DFT results

Formula	Case	Method	Remark	Result
free-standing (011) slab of polar orthorhombic (Pca21) Hf<sub>0.5</sub>Zr<sub>0.5</sub>O<sub>2</sub> with 8 cation layers	polar axis along c, alternating Hf and Zr planes, 3 HCl adsorbed per 37 Å² surface cell on each side	PBEsol on r²SCAN+rVV10 geometries	not checked against measurements; includes the effect of the field from its faces' net charge; it may have no barrier to the lower form; only metastable	slab energy in excess of the bulk crystal and free HCl at 0 K, divided by the total area of both surfaces 0.004 J m-2; energy measured from the monoclinic (P21/c) bulk and a reservoir of free HCl at 0 K 56.3 meV per cation
the reaction CH2C* → CHC* + H* on Ru(0001)	-	rev-vdW-DF2	this method missed its lab check	activation energy (E<sub>a</sub>) relative to the adsorbed reactant state 0.81 eV